DFT results

CuNiO2 [Pmmm], 1 + 1 superlattice by HSE -> atomic volume 10.3 Å³ per atom
CuAl<sub>5</sub> [P4/mmm] by SCAN (remark: doubtful: it includes the strain energy of another functional's geometry) -> heat of formation -0.09 eV per atom
LiPdCu6 [P4/nmm], 2 + 2 superlattice by r²SCAN -> volumetric mass density 8.556 g/cc, average nearest-neighbor distance 2.546 Å, a 3.650 Å, cell parameter along the c axis 14.41 Å, mean separation ⟨d⟩ between palladium and its 12 closest neighbors 2.591 Å, mean separation ⟨d⟩ between lithium and its 12 closest neighbors 2.549 Å
TiSnS<sub>4</sub> [C2/m] by rev-vdW-DF2 -> heat of formation -0.92 eV per atom
Fe<sub>3</sub>Al [Fm-3m] by HSE -> calculated band gap 0.00 eV [measured: band gap 0 eV (metallic, no gap)]
ScCoBC [Pmm2], superlattice with a 3 + 3 repeat by r²SCAN -> heat of formation -0.35 eV per atom
Cd<sub>2</sub>OTe [I-42d] by SevenNet-l3i5 (machine-learned potential) -> atomic volume 24.7 Å³ per atom
tetragonal GeP [I4mm] by LDA -> density of electronic states g(E) within roughly 0.4 eV on either side of the Fermi level 0.215 states/eV per atom
RbHTe [P2<sub>1</sub>/m] by LDA (remark: doubtful: it includes the strain energy of another functional's geometry) -> heat of formation -0.59 eV per atom
Fe<sub>4</sub>Al<sub>3</sub>Si [P4/mmm] by GGA-PBEsol -> atomic volume 11.1 Å³ per atom
ordered Pd<sub>3</sub>Se<sub>0.5</sub>S<sub>0.5</sub> [Amm2], superlattice with a 1 + 1 repeat by r²SCAN -> atomic volume 16.3 Å³ per atom
HfTiWAl2Ga [P2/m], 2 + 2 superlattice by GGA-PBEsol -> density of electronic states g(E) within roughly 0.4 eV on either side of the Fermi level 0.662 states/eV per atom, polycrystalline shear modulus in the Voigt-Reuss-Hill approximation 95.53 GPa, polycrystalline Young's modulus (Hill) 236.5 GPa, Poisson's ratio (Voigt–Reuss–Hill average) 0.238, v<sub>L</sub> (polycrystal) 5.558 km/s, aggregate shear-wave velocity V<sub>S</sub> 3.260 km/s